First-principles data

crystal, space group, method, result
LiTaOF4, No. 15, r²SCAN+rVV10, D_calc 5.21 g/cm³; energy relative to the most stable decomposition products 11 meV/atom; cohesive energy E_c 5.73 eV atom⁻¹
Mn4Co2ZnGa, No. 5, r²SCAN, enthalpy of formation -0.11 eV atom⁻¹